wurtzite Al0.83Sc0.17N with La on 4.17% of the cation sites, stress-free, one quasi-random Al38Sc8La2N48 cell, lowest unconstrained path found for polarization reversal in 48 formula units
functional: HSE06 on r2SCAN+rVV10 geometries
remark: not checked against measurements
ferroelectric switching barrier: 64.6 meV per formula unit

the gas-phase dissociative ionization e⁻ + CH2FO → HCHO + F⁺ + 2 e⁻, parent molecule: fluoromethoxy radical
functional: PBE0-D3(BJ)//ωB97X-D3(BJ)
remark: not checked against measurements
thermochemical threshold at 0 K: 19.48 eV

non-crystalline HfO$_2$ with 6.7 surface OH groups per square nanometer, reaction O-[C3H9Si]* + HfCp(NMe2)3 → O-Hf(C5H5)(NMe2)2* + [C3H9Si]NMe2 (HfCp(NMe2)3 = (cyclopentadienyl)tris(dimethylamido)hafnium) at a full inhibitor layer of (dimethylamino)trimethylsilane (bound by SiMe3(NMe2) + H* → SiC3H9* + C2H7N; 2.5 per nm²), less one molecule per cell,, in-plane cell area 1.19 nm²
functional: HSE06-D3(BJ)//r2SCAN+rVV10
remark: not checked against measurements; one patch of a glass that a learned potential made; other bonds change too
final-state energy with products adsorbed, relative to reactants at infinite separation: -0.99 eV
reaction energy from the separated reactants to the separated products: -0.49 eV

wurtzite AlN with Ca on 12.5% of the cation sites and Ti on 12.5% of the cation sites, stress-free, one quasi-random Al36Ca6Ti6N48 cell
functional: r2SCAN+rVV10
low-frequency dielectric constant for E ⊥ c, clamped cell: 9.63
static dielectric tensor component ε$_{33}$ at fixed strain: 11.61

gaseous SiMe3(NHMe), name: trimethyl(methylamino)silane
functional: ωB97M-V//ωB97X-D3(BJ)
N 2p weight in the hole orbital created by vertical ionization: 70 %
C 2p weight in the hole orbital created by vertical ionization: 15 %
H 1s weight in the hole orbital created by vertical ionization: 10 %
hole-orbital RMS radius (vertical ionisation): 1.7 Å

Ga_W in W(110) (site depth 4.4 Å)
functional: r2SCAN+rVV10 on rescaled rev-vdW-DF2 geometries
remark: the same calculation in rev-vdW-DF2 missed its lab check on pure metals
ΔE$_{sub}$ (Ga from GaH$_3$(g) − 3/2 H$_2$(g), W to W(s)): -0.82 eV

beta-Si$_3$N$_4$, Zr atom occupying a Si lattice site, charge -1, spin 1/2, about Cs symmetry, nucleus: Si with 4 N at 1.66 to 1.77 Å, 2.94 Å from the atom with the most spin
functional: HSE06
spin-up minus spin-down electron count in the atom's Voronoi cell: 0.012 electrons
s-projected spin magnetization within the atom's PAW sphere: 0.003 electrons
l = 1 component of the spin population in the atom's PAW sphere: 0.001 electrons
d-projected spin magnetization within the atom's PAW sphere: 0.005 electrons

reaction ZrHCl$_2$(g) + e⁻ → ZrHCl⁺(g) + Cl(g) + 2e⁻
functional: PBE0-D3(BJ)//ωB97X-D3(BJ)
remark: not checked against measurements
thermochemical threshold at 0 K: 12.34 eV

isolated Cr⁰–I⁰ atom pair, lowest-lying state found, taken as positive with the positive pole at I
functional: scalar-relativistic r2SCAN
dipole moment at R = 1.3 Å: -0.53 D
dipole moment at R = 1.4 Å: -1.48 D
dipole moment at R = 1.5 Å: -2.05 D
dipole moment at R = 1.6 Å: -2.31 D
dipole moment at R = 1.8 Å: -2.71 D
dipole moment at R = 2 Å: -3.14 D

Al$_7$GaN$_8$ (#8), Co interstitial, chemically ordered alloy
functional: DD-RSH-CAM
remark: a lower state may be missing; this method missed its lab check on levels
zero-phonon transition energy for electron capture by the q = +2 defect: 3.38 eV
d$_{FC}$ (electron capture, initial charge state +2): 0.85 eV
luminescence peak if a centre of charge +2 captures an electron radiatively: 2.53 eV
spectral width of the emission at T = 300 K (e⁻ capture, initial q = +2): 0.64 eV

RuAl(110) with 4.0 Br per nm² on its terrace, etch step *AlBr2 + *Br → AlBr3(g) (the Al is an adatom, and takes Br from the terrace), 1.00 nm² cell
functional: r2SCAN+rVV10
remark: not checked against measurements; r2SCAN+rVV10's magnetism here may be an artefact
ΔE to the separated products: 2.90 eV
ΔE$_r$ to the lowest-energy adsorbed product found: -0.01 eV
ΔE$_{des}$ of the volatile product from its most stable adsorbed configuration located: 2.91 eV

gaseous YCl2⁺, singlet, cation of: yttrium dichloride
functional: ωB97X-D3(BJ)
net Hirshfeld charge on the Y atom: 1.31 e
Hirshfeld partial charge on each chlorine atom: -0.15 e

gas-phase dissociation TeMeCl → TeMe + Cl
functional: B2GP-PLYP-D3(BJ)//ωB97X-D3(BJ)
remark: not checked against measurements
energy required to break the bond at T = 0 K: 2.55 eV

Ti2AlN (P63/mmc), interstitial Si
functional: r²SCAN
q$_{Bader}$(Si): -2.95 e
Si site moment, m(Si): 0.0 Bohr magnetons
Ω$_{rel}$: 8.4 Å^3
minimum Si-Al distance: 2.28 Å
minimum Si-Ti distance: 2.72 Å

V_O defect in the interface region of Al$_2$O$_3$ on Si(001), 4.3 Å inside amorphous Al$_2$O$_3$ from interface 1 between Al$_2$O$_3$ and the upper (001) surface of Si, 3-fold Al-coordinated site
functional: r²SCAN
remark: one site in one model; includes a wider rearrangement of the stack; not converged with the cell's size; an unsure charge correction; a lower structure may be missing; the same calculation in HSE06 missed its lab check
Hubbard U of the defect level, U_eff, with q = +1 as the middle charge state: -0.99 eV

gaseous FeO, name: iron monoxide
functional: PBE0-D3(BJ)//ωB97X-D3(BJ)
remark: the double hybrid and the other functionals disagree
IP_vert: 8.63 eV
adiabatic ionization energy: 8.63 eV

reaction Ru(acac)2(CO)2* → Ru(acac)2(CO)* + CO* on Ru(0001) precovered with 7.5 H per nm², 1.59 nm² cell, acac: acetylacetonate
functional: RPBE//rev-vdW-DF2
change in transition-state energy from the clean surface, with both energies relative to the gas: 0.49 eV

the gas-phase reaction TePhCl → TeCl + Ph
functional: PBE0-D3(BJ)
remark: not checked against measurements; spin-orbit coupling is treated only roughly
ΔH$_{diss}$(298 K) of the bond: 259.1 kJ/mol
reaction entropy at 298 K and 1 bar: 158 J/(mol K)

rutile SnO$_2$, Ga atom occupying a Sn lattice site paired with the H interstitial, ground-state structure at each charge state q
functional: HSE06
remark: not checked against measurements
P$_{min}$ (q = 0), lowest principal value of the elastic dipole tensor P$_{ij}$ (P > 0 for expansion): -8.9 eV
intermediate eigenvalue of the elastic dipole tensor in charge state 0 (positive for lattice expansion): -6.3 eV
elastic dipole tensor, max. principal value (q = 0, > 0 for expansion): 4.9 eV

cyclo[CH(CH$_2$CH$_3$)CH$_2$CH$_2$CH$_2$CH$_2$]* + * → cyclo[C(CH$_2$CH$_3$)CH$_2$CH$_2$CH$_2$CH$_2$]* + H* over Ni(111)
functional: optB88-vdW//rev-vdW-DF2
remark: not checked against measurements
energy of reaction with all species adsorbed separately: 0.55 eV

cyclo-CH(CH$_2$CH$_3$)CH$_2$CH$_2$CH$_2$CH$_2$CH$_2$ adsorbed on Mo(321)
functional: detailed balance with unit sticking on r2SCAN+rVV10//rev-vdW-DF2
remark: the same calculation in rev-vdW-DF2 missed its lab check on binding energies
log10 of the rate constant for desorption in s⁻¹ at 200 °C: 4.7
log10 of the rate constant for desorption in s⁻¹ at 300 °C: 6.9
log10 of the rate constant for desorption in s⁻¹ at 400 °C: 8.4

SiO$_2$ on the Si$_3$N$_4$ substrate, O atom (bonded to 2 Si at 1.61 Å with an angle of 143°; 5.2 Å into the amorphous SiO2 from the interface) in a stack
functional: r2SCAN ΔSCF on HSE06 geometries
remark: atoms' shifts narrowly missed their lab check; one small model of the interface
O 1s CLS vs. mean BE inside a-SiO$_2$: -0.10 eV

amorphous Si4O5N2, reaction Si-N + NH3 → Si-NH2 + H-N of one molecule with one Si-N bond, at one 1.71 Å bond picked as typical, with the attacked Si bonded to 1 O and 3 N, and the leaving N to 3 Si at angles of 113° and 119° to the bond
functional: PBE0-D3(BJ) on r2SCAN+rVV10 geometries
remark: barely checked against measurements; a learned potential made the glass; probably about 0.2 eV too low, to judge by coupled cluster on molecules; the attacked bond doesn't fully break
transition-state energy relative to the gas-phase molecule and pristine glass: 1.98 eV

bare InP(110) surface, surface In atom (bonded to 3 P, and to N of the adsorbate; 0.1 Å below the adsorbate-free surface's top heavy atom; one of 2 alike) beside the adsorbed product of the step Hf(NMe2)4 → Hf(NMe2)3* + NMe2*, areal coverage of 0.68 per square nanometer
functional: PBEsol ΔSCF on r2SCAN+rVV10 geometries
remark: its lab check passed, but had no case like this; the product may have lower forms
indium 3d5/2 core-electron binding energy shift (ΔCEBE) from the same level in the substrate: -0.25 eV

amorphous InGaZnO4, Zn atom (with a share of the trapped electrons; neighbours O at 1.99, 2.00 and 2.02 Å; nearest metal Ga at 2.44 Å; 1.86 Å from the defect) at an O vacancy holding one H (charge -1; as H on metal; the missing O was bonded to 3 In and 1 Ga; nearest metals Ga at 1.5 Å, Zn at 1.9 Å, Ga at 2.2 Å, Zn at 3.2 Å and Ga at 3.3 Å)
functional: r²SCAN
remark: a learned potential made the glass; metals trap two of the electrons, and in HSE06 such forms are almost never as stable as charge +1
additional s electron count in the atom's sphere compared with its defect-free value: 0.08

polar orthorhombic (Pca21) ZrO2 with Ba on 3.12% of the cation sites and compensating vacancies on 1.56% of the O sites, (001) film at +3% biaxial strain, one quasi-random Zr31BaO63 cell, single domain, axis 1 the long one and 3 along the polarization as counted from fluorite
functional: LDA
remark: not checked against measurements
second-order elastic constant C44: 76 GPa
second-order elastic constant C55: 59 GPa
second-order elastic constant C66: 86 GPa

GeSi$_3$ (#115), Co atom occupying a Si lattice site, ordered alloy, 1c site with 4 Si nearest neighbors at an average distance of 2.36 Å
functional: DD-RSH-CAM
remark: this method missed its lab check on levels
spectral width of the emission at T = 300 K (e⁻ capture, initial q = 0): 0.18 eV

an O vacancy with added N near the interface of amorphous Al2O3 on amorphous InGaZnO4, 2.4 Å into the amorphous InGaZnO4 from interface 1
functional: HSE06
remark: one site in one model; a metastable level; the glass itself may hold the carrier; includes a wider rearrangement of the stack; this method missed its lab check
thermodynamic transition level ε(+1/0) relative to the valence band maximum of amorphous InGaZnO$_4$: 2.11 eV

fcc Tl, relaxed using the r2SCAN functional
functional: HSE06 + Boltzmann transport with a constant mean free path
remark: the same calculation in r2SCAN missed its lab check; the lattice has imaginary phonons at 295 K in one or more functionals
single-band carrier concentration at 295 K from the absolute value of the mean R$_H$: 6.10 ×10²² cm⁻³
295 K Hall mobility per nm of MFP: 1.26 cm2/V·s

NiSi$_2$, B step edge (close-packed, triangular microfacet) on the (111) face, fluorite structure, unreconstructed, terrace ending in a whole Si-Ni-Si layer, one layer high, from the vicinal (331) surface with terraces 7.7 Å wide, third lowest-energy edge termination in PBEsol at midway chemical potentials, whose least coordinated atom is Si with 4 neighbours, with 1 more Si atom per period than the crystal and its terraces would have
functional: LDA on rescaled PBEsol geometries
remark: such dipoles came out smaller than the few measured ones
step-edge dipole p$_{step}$ per unit cell along the step (positive if the work function drops): -0.316 D

amorphous In-Ga-Zn oxide (In:Ga:Zn = 4:1:1), O atom (neighbours Ga at 1.85 Å (which has 4 O), Zn at 2.00 Å (5 O), In at 2.24 Å (5 O); 2.35 Å from the defect) at an O vacancy holding one H (charge 0; as H on metal; the missing O was bonded to 3 In and 1 Ga; nearest metals In at 1.8 Å, In at 1.9 Å, In at 2.5 Å, In at 3.3 Å and In at 3.4 Å)
functional: HSE06 on r2SCAN geometries
remark: a learned potential made the glass; it may ionize in a larger cell; this form is never the stable one in HSE06
s-projected atomic spin population (PAW sphere): 0.007 electrons
p contribution to the atom's net spin in its projector augmented-wave (PAW) sphere: 0.060 electrons

gas-phase dissociative electron attachment e⁻ + GaHMeCl → GaHCl + CH3⁻
functional: PBE0-D3(BJ)//ωB97X-D3(BJ)
remark: not checked against measurements
thermochemical threshold at 0 K: 3.18 eV